Simulation summary

- α-cristobalite SiO2(101) with 4.9 single silanols per nm², band of the bend of OH bonded to Si (mixed with the Si-O stretch of OH bonded to Si; the higher in wavenumber of 2 such; one mode per cell) at the reacting site after the step O-HfCl3* + HCOOH → O-HfCl2(O2CH)* + HCl (earlier: HfCl4 binds at O-H and loses Cl as HCl), 1.6 nm² cell: GGA-PBEsol (remark: such values missed their lab check in r2SCAN+rVV10; another conformer than in r2SCAN+rVV10; the product may have lower forms) harmonic wavenumber 1018 1/cm